DFT results

compound, space group, method, remark, result
Ca3Cu4, Cmcm, r²SCAN, -, ρλ figure of merit along the worst transport axis 27.0 ×10⁻¹⁶ Ω m²
Sr6IrZn, C2/m, r2SCAN+rVV10, -, interband contribution to ε_2 at 3 eV 3.6; interband contribution to ε_2 at 5 eV 2.2
CaMnTi8(PO4)12, R-3, r2SCAN+U, -, electron effective mass m_e* along the c direction 39 m₀
TlCuZrSe3, Cmcm, r²SCAN, -, formation enthalpy -1.0 eV atom⁻¹
Y4RuIr, C2/c, r²SCAN, -, absorption cross section per unit volume of a small sphere in water from 400 to 700 nm 14 μm²/μm³; absorption cross section per unit volume of a small sphere in water from 700 to 1350 nm 5.8 μm²/μm³
Na6Ni3MnSb2O12, P2, r2SCAN+U, -, Sb–O nearest-neighbor distance 2.00 Å; Ni–O nearest-neighbor distance 2.11 Å; Mn–O nearest-neighbor distance 2.19 Å; Na–O nearest-neighbor distance 2.30 Å
Ba2HfO4, Pbam, r2SCAN shifted to the HSE06 gap, -, zero-frequency electronic refractive index 1.97; high-frequency dielectric constant 3.90; n(589 nm) 2.01; birefringence in the long-wavelength limit 0.048; birefringence Δn at 589 nm 0.054; Abbe number (ν_d) 39
LiPbClF2, Cmcm, r²SCAN, -, formation enthalpy -2.4 eV atom⁻¹
LaHgSi, Cmcm, r²SCAN, -, real part of the relative permittivity at 633 nm -5.1; imaginary permittivity ε″ at 633 nm 24
Pd5GeSi, P4/mmm, r²SCAN, -, interband ε_2 averaged over 800–2500 nm 50
Y4PtGa3, Imm2, r²SCAN, -, elastic tensor component C44 47.1 GPa; elastic tensor component C55 36.2 GPa; elastic tensor component C66 68.5 GPa
γ-MnP4, -, r²SCAN, -, energy offset between the first and second valence bands 0.00 eV
LaMgNi2Zn2, P-3m1, r²SCAN, -, absolute value of the nuclear quadrupole coupling constant of magnesium 4.86 MHz; highest nuclear quadrupole resonance frequency of magnesium 1.46 MHz; electric field gradient V_zz at Ni 2.58 ×10²¹ V/m²; quadrupole asymmetry parameter for nickel 0.00; absolute value of the nuclear quadrupole coupling constant of nickel 10.1 MHz; highest nuclear quadrupole resonance frequency of nickel 5.06 MHz
SrAlGe, P-6m2, r²SCAN, -, "plasma frequency 4.07 eV; RMS Fermi velocity 6.39 ×10⁵ m/s; bulk resistivity × electron mean free path 19.6 ×10⁻¹⁶ Ω m²; ħω_p,min 3.40 eV; largest intraband plasma frequency 4.36 eV; product of resistivity and electron mean free path along the most favourable axis 17.3 ×10⁻¹⁶ Ω m²"
CsNiPaSe3, P21/m, r2SCAN+rVV10, -, Ni spin moment magnitude (with SOC) 0.11 Bohr magnetons; Pa spin moment magnitude (with SOC) 0.19 Bohr magnetons; net spin moment μ_S from a spin-orbit calculation 0.11 μB per formula unit
Ca2Pd5Zn2In, P4/mbm, r²SCAN, -, absorption cross section per unit volume of a small sphere in water from 400 to 700 nm 23 μm²/μm³; absorption cross section per unit volume of a small sphere in water from 700 to 1350 nm 4.7 μm²/μm³
Mg2HfTiN4, P2/m, r²SCAN, -, volume 11 Å3/atom
SrCa2Pd8Pt, R-3m, r²SCAN, -, electric field gradient V_zz at Sr 5.91 ×10²¹ V/m²; quadrupole asymmetry parameter for strontium 0.00; absolute value of the nuclear quadrupole coupling constant of strontium 43.6 MHz; highest nuclear quadrupole resonance frequency of strontium 7.27 MHz; electric field gradient V_zz at Ca 0.61 ×10²¹ V/m²; quadrupole asymmetry parameter for calcium 0.00
Y3RhIr2In2Ge, Amm2, r²SCAN, -, occupation n_5s per In atom 1.1; In 5s-band center vs. E_F (occupied states) -6.07 eV; occupation n_5p per In atom 2.1; In 5p-band center vs. E_F (occupied states) -2.78 eV; occupation n_4s per Ge atom 1.4; Ge 4s-band center vs. E_F (occupied states) -9.15 eV
Ca3MgBr6Cl2, C2/m, r2SCAN+rVV10 shifted to the HSE06 gap, -, zero-frequency electronic refractive index 1.77; high-frequency dielectric constant 3.14; n(589 nm) 1.80; birefringence in the long-wavelength limit 0.024; birefringence Δn at 589 nm 0.026; Abbe number (ν_d) 37
LaNiPdZn, R3m, r²SCAN, "metallic, and in good metals electrons carry most of the heat", "bulk-to-shear modulus ratio 2.97; longitudinal sound velocity 3.95 km/s; transverse elastic wave velocity v_t 1.90 km/s; Debye sound velocity v_D 2.14 km/s; Debye temperature θ_D 238 K; κ_L,min 0.60 W/m-K"
C6H8Br2HgN2, P-1, r2SCAN+rVV10, -, "bulk-to-shear modulus ratio 2.30; longitudinal sound velocity 2.37 km/s; transverse elastic wave velocity v_t 1.25 km/s; Debye sound velocity v_D 1.39 km/s; Debye temperature θ_D 180 K; κ_L,min 0.51 W/m-K"
ZrAuAl, F-43m, r2SCAN + SOC, -, hole-band spin splitting 13 meV; α (VB spin splitting) 0.46 eV Å; spin splitting of the conduction band 0.00 meV; SOC-induced spin-splitting parameter α (conduction band) 0.05 eV Å
Cs2TeO4, Pnma, r²SCAN, -, energy offset between the first and second valence bands 0.00 eV